Q: What does transition-state theory on ωB97M-V//r2SCAN+rVV10 give for HfCl4 adsorbed on a full inhibitor layer of (dimethylamino)trimethylsilane (bound by SiMe3(NMe2) + H* → SiC3H9* + C2H7N; 2.5 per nm²) on a-HfO₂ (6.7 OH/nm²) (cell footprint 1.19 nm²) (remark: not checked against measurements; one patch of a glass that a learned potential made; with estimated vibrations)?
A: The Arrhenius activation energy for molecular desorption (250 °C) is 1.57 eV, the log10[k_des,mol (s⁻¹)] at 150 °C is 0.2, the log10[k_des,mol (s⁻¹)] at 250 °C is 3.8 and the log10[k_des,mol (s⁻¹)] at 350 °C is 6.2.

Task: estimate the transition-state theory on HSE06-D3(BJ)//r2SCAN+rVV10 result for H2 adsorbed on methylated amorphous SiO2 (a model of SiOCH), with 2.8 Si-CH3 and 1.4 OH per nm², carrying the product of O-H* + Ru(cymene)(chd) → O-Ru(cymene)(chd·H)* (cell footprint 1.45 nm²) (remark: not checked against measurements; one patch of a glass that a learned potential made; the slab may have a lower form).
Answer: Arrhenius activation energy for molecular desorption (250 °C) 0.00 eV, log10[k_des,mol (s⁻¹)] at 150 °C 12.8, log10[k_des,mol (s⁻¹)] at 250 °C 12.9, log10[k_des,mol (s⁻¹)] at 350 °C 12.9 and log10[k_des,mol (s⁻¹)] at 450 °C 12.8

Q: What does transition-state theory on r2SCAN+rVV10 give for bis(cyclopentadienyl)dihydridomolybdenum adsorbed on clean (001) surface of C54-type TiSi₂ (cell footprint 1.57 nm²) (remark: not checked against measurements; the adsorbed molecule has a nearly broken bond; the slab has a lower form)?
A: The Arrhenius activation energy for molecular desorption (250 °C) is 2.20 eV, the log10 of the prefactor of molecular desorption in s⁻¹ at 250 °C is 18.1, the log10[k_des,mol (s⁻¹)] at 150 °C is -8.1, the log10[k_des,mol (s⁻¹)] at 250 °C is -3.1, the log10[k_des,mol (s⁻¹)] at 350 °C is 0.3 and the log10[k_des,mol (s⁻¹)] at 450 °C is 2.7.

Task: estimate the transition-state theory on rev-vdW-DF2//r2SCAN+rVV10 result for MoCl5 adsorbed on a full inhibitor layer of butylphosphonic acid (bound by BuPO3H2 + OH* → PC4H10O3* + H2O; 4.5 per nm²), less one molecule per cell, on hydroxylated (1̄11) surface of monoclinic ZrO₂, with 4.5 bridging OH groups per nm² (cell footprint 1.33 nm²) (remark: not checked against measurements; the reference layer relaxed to a lower form; with estimated vibrations).
Answer: Arrhenius activation energy for molecular desorption (400 °C) 0.48 eV, log10[k_des,mol (s⁻¹)] at 250 °C 11.9 and log10[k_des,mol (s⁻¹)] at 400 °C 13.0

Task: estimate the transition-state theory on r2SCAN+rVV10 result for HfCl4 adsorbed on a full inhibitor layer of aniline (bound by aniline → C6H6N* + ½ H2; 2.0 per nm²), less one molecule per cell, on bare Co(0001) (1.47 nm² cell) (remark: not checked against measurements; with estimated vibrations).
Answer: Arrhenius activation energy for molecular desorption (250 °C) 2.47 eV, log10 of the prefactor of molecular desorption in s⁻¹ at 250 °C 17.5, log10[k_des,mol (s⁻¹)] at 150 °C -12.0, log10[k_des,mol (s⁻¹)] at 250 °C -6.3 and log10[k_des,mol (s⁻¹)] at 350 °C -2.5

Q: What does transition-state theory on r2SCAN+rVV10 give for butanethiol adsorbed on GaN(0001), with OH on three in four of the top Ga atoms and H2O on the rest (1.05 nm² cell) (remark: not checked against measurements; the polar slab has an unscreened field; the slab has a lower form)?
A: The Arrhenius activation energy for molecular desorption (250 °C) is 0.55 eV, the log10 of the prefactor of molecular desorption in s⁻¹ at 250 °C is 17.3, the log10[k_des,mol (s⁻¹)] at 150 °C is 10.8, the log10[k_des,mol (s⁻¹)] at 250 °C is 12.1 and the log10[k_des,mol (s⁻¹)] at 350 °C is 12.9.

Q: What does transition-state theory on optB88-vdW//r2SCAN+rVV10 give for MoCl5 adsorbed on a full inhibitor layer of thiophene (bound by thiophene → C4H4S*; 2.7 per nm²) on bare W(110) (1.48 nm² cell) (remark: not checked against measurements; the adsorbed precursor is ionized, so this holds only at about one per cell; with estimated vibrations)?
A: The Arrhenius activation energy for molecular desorption (400 °C) is 1.58 eV, the log10[k_des,mol (s⁻¹)] at 250 °C is 1.6, the log10[k_des,mol (s⁻¹)] at 400 °C is 5.0 and the log10[k_des,mol (s⁻¹)] at 550 °C is 7.2.

Q: What does transition-state theory on rev-vdW-DF2//r2SCAN+rVV10 give for TiCl4 adsorbed on a full inhibitor layer of (dimethylamino)trimethylsilane (bound by SiMe3(NMe2) → SiC5H14N* + ½ H2; 1.9 per nm²), less one molecule per cell, on bare Ru(0001) (1.57 nm² cell) (remark: not checked against measurements; with estimated vibrations)?
A: The Arrhenius activation energy for molecular desorption (250 °C) is 3.07 eV, the log10[k_des,mol (s⁻¹)] at 150 °C is -19.0, the log10[k_des,mol (s⁻¹)] at 250 °C is -12.0 and the log10[k_des,mol (s⁻¹)] at 350 °C is -7.3.